r²SCAN+D4 with independent particles and HSE06's gap, at 589 nm run on orthorhombic Au4BrCl3 [Pmm2], gap: HSE06, wavelength: 589, thickness: 500 finished: real part of the refractive index at 589 nm (provided the direct gap exceeds the photon energy) = 2.38, birefringence at 589 nm (if below the direct band gap) = 0.220